DFT results

At the HSE06 (relaxed in HSE06) level, H_i defect in amorphous In-Ti oxide, cation ratio In:Ti = 5:1 (155-atom sample no. 6, Fermi level at the conduction band minimum, against ½H2) (remark: a learned potential made the glass; not checked against measurements) shows a defect formation energy at the lowest-energy site, q = +1 of -1.17 eV and a minimum E_form over sites (q = -1, non-hydride structures omitted at q = -1) of 0.75 eV.

According to HISS, H at an interstitial site in amorphous In-Ga-Zn oxide (In:Ga:Zn = 1:2:1 at. ratio) (171-atom sample no. 3, Fermi level at the conduction band minimum, against ½H2) (remark: a learned potential made the glass; not checked against measurements) has an energy of formation at the most favourable site as a hydroxyl group with two neighbouring trapped electrons (charge -1) of 0.17 eV.

According to DD-PBE0, H at an interstitial site in amorphous In-Hf-Zn oxide (In:Hf:Zn = 3:1:2 at. ratio) (145-atom sample no. 6, Fermi level at the conduction band minimum, against ½H2) (remark: a learned potential made the glass; not checked against measurements) has a defect formation energy at the lowest-energy site, q = +1 of -0.93 eV and a minimum E_form over sites (q = -1, non-hydride structures omitted at q = -1) of 0.04 eV.

At the HSE06 level, interstitial H in amorphous In-Ga-Zn oxide (In:Ga:Zn = 3:2:1) (174-atom sample no. 3, Fermi level at the conduction band minimum, against ½H2) (remark: a learned potential made the glass; not checked against measurements; includes a lasting rearrangement of the glass) shows an energy of formation at the most favourable site as a hydroxyl group with two neighbouring trapped electrons (charge -1) of 0.53 eV.